At the r²SCAN level, a neutral Zr vacancy in Zr3Ti2Si3 [P63/mcm] (32-atom cell, from the pure elements) shows a defect formation energy of 4.06 eV.
According to PBEsol, a neutral Ga vacancy (site 3 of 3) in As8 Ga5 In3 [Amm2] (32-atom simulation cell, with respect to the elemental phases) (remark: doubtful: it includes the strain energy of another functional's geometry) has a defect formation energy of 2.93 eV.
According to PBEsol, a neutral native Sb interstitial in Ga1 Sb1 [P3m1] (Ga-rich environment, 36 atoms per supercell) (remark: doubtful: it includes the strain energy of another functional's geometry) has a defect formation energy of 2.37 eV.
According to r²SCAN, a neutral Ir vacancy in LaIrSi3 [I4mm] (45-atom cell, from the pure elements) has a defect formation energy of 4.04 eV.
According to PW91, a neutral native In interstitial in Al1 Ga4 In1 P6 [P1] (24-atom simulation cell, with respect to the elemental phases) (remark: doubtful: it includes the strain energy of another functional's geometry) has a defect formation energy of 3.70 eV.
At the r²SCAN level, the neutral B interstitial in FeB-type TiSi (Ti-rich environment, 32 atoms per supercell) (remark: doubtful: it includes the strain energy of another functional's geometry) shows a defect formation energy of 1.39 eV.
According to PBEsol, neutral antisite Fe on the Ni sublattice in Co2 Fe3 Ni1 [P4/mmm] (24-atom simulation cell, with respect to the elemental phases) has a defect formation energy of -0.23 eV.
At the PET-OMAD-S+D3(BJ) (machine-learned potential) level, a neutral In vacancy in chalcopyrite AgInSe2 (32-atom simulation cell, with respect to the elemental phases) shows a defect formation energy of 3.15 eV.
According to WC, a neutral Sb vacancy in K2SbNbO6 [Pmm2] (40-atom cell, from the pure elements) (remark: doubtful: it includes the strain energy of another functional's geometry) has a defect formation energy of 10.73 eV.
At the MACE-MPA-0 (machine-learned potential) level, a neutral Mg vacancy in MgSn2O4 [Imma] (28-atom cell, from the pure elements) shows a defect formation energy of 3.34 eV.
According to LDA, the neutral Cu interstitial in Al1 Ga1 N2 [P3m1] (referenced to the elemental phases, 32 atoms per supercell, biaxial ε∥ = +2% in (0001)) (remark: doubtful: it includes the strain energy of another functional's geometry) has a defect formation energy of 5.11 eV.
According to PBEsol, a neutral native In interstitial in In1 Mg5 [P-62m] (Mg-rich environment, 36 atoms per supercell) has a defect formation energy of 2.26 eV.
According to r²SCAN, the neutral N interstitial in Al2 Pd1 [Fm-3m] (Al-rich environment, 48 atoms per supercell) (remark: doubtful) has a defect formation energy of 0.66 eV.
At the PET-OMat-S (machine-learned potential) level, a neutral C vacancy in C1 Hf1 O1 Zr1 [R3m] (28-atom simulation cell, with respect to the elemental phases) shows a defect formation energy of 2.96 eV.
According to PBE, a neutral Si vacancy (site 3 of 5) in Ge1 Si1 [Imm2] (Si-rich environment, 30 atoms per supercell) (remark: doubtful: it includes the strain energy of another functional's geometry) has a defect formation energy of 2.39 eV.
According to PBE+D3(BJ), a neutral Zr vacancy in Hf1 Se4 Zr1 [P-3m1] (36-atom simulation cell, with respect to the elemental phases) has a defect formation energy of 7.39 eV.
At the PBEsol level, neutral antisite Sn on the Zn sublattice in C1 Sn1 Te1 Zn1 [R3m] (28-atom simulation cell, with respect to the elemental phases) shows a defect formation energy of 1.93 eV.
According to MACE-MPA-0 (machine-learned potential), a neutral native O interstitial in Cu3 In1 O2 [R-3m] (24-atom simulation cell, with respect to the elemental phases) has a defect formation energy of -1.62 eV.
According to LDA, a neutral Sc vacancy in Al1 N2 Sc1 [P-6m2] (48-atom simulation cell, with respect to the elemental phases) has a defect formation energy of 9.80 eV.
According to PBEsol+D3(BJ), neutral antisite Al on the Ga sublattice (site 1 of 3) in Al1 Ga3 N4 [Pm] (32-atom simulation cell, with respect to the elemental phases) (remark: doubtful: it includes the strain energy of another functional's geometry) has a defect formation energy of -1.69 eV.
At the PBEsol level, a neutral Al vacancy (site 4 of 5) in Al5 In1 N6 [Cm] (36-atom simulation cell, with respect to the elemental phases) (remark: doubtful: the cell isn't fully relaxed) shows a defect formation energy of 9.29 eV.
According to PBE, neutral antisite Al on the Mg sublattice in Al2 Mg1 [Fd-3m] (Mg-rich environment, 48 atoms per supercell) (remark: doubtful: it includes the strain energy of another functional's geometry) has a defect formation energy of 0.43 eV.
At the r²SCAN level, neutral antisite Te on the Sb sublattice (next to 6 Se) in a sheet of Ga1 Sb3 Se4 Te2 (20-atom simulation cell, with respect to the elemental phases) shows a defect formation energy of 1.33 eV.
At the MACE-MPA-0 (machine-learned potential) level, neutral antisite Ge on the Te sublattice in Ge3 S1 Se1 Te1 [Cm] (24-atom simulation cell, with respect to the elemental phases) shows a defect formation energy of 1.10 eV.